First-principles data

| Compound | Space group | Case | Method | Remark | Result |
|---|---|---|---|---|---|
| GeSi3 | P-4m2 | interstitial Ti, an ordered alloy | DFT-r2SCAN | - | distance between Ti and its nearest neighbor Si in the +1 charge state 2.49 Å; distance between Ti and its nearest neighbor Si in the 0 charge state 2.47 Å |
| diamond cubic Si | Fd-3m | interstitial Ti | DFT-r2SCAN | this charge state isn't settled | distance between Ti and its nearest neighbor Si in the 0 charge state 2.42 Å |